{"compound": "AlB3N2P2", "space_group": "P3m1", "method": "PBE+D3(BJ)", "mean atomic volume [Å³/atom]": 9.7}
{"compound": "GdLaO6V2", "space_group": "P4/mmm", "method": "PBEsol+U", "remark": "not the ground state", "maximum spin magnetic moment on a single atom [μB]": 6.919}